First-principles data

crystal & symmetry & functional & mean electron mass [electron masses] & observed \\
\hline
cadmium monosulfide & P6$_3$mc & mBJ & 0.25 & CdS (wurtzite, zincblende): electron mass 0.21 m_e (300 K) \\